* IrF adsorbed on Ir(211) already carrying 3.7 N adatoms per square nanometre, 1.09 nm² cell: rev-vdW-DF2 shortest adsorbate-surface Ir-Ir bond length 2.58 angstrom, intra-adsorbate Ir–F bond length 1.89 angstrom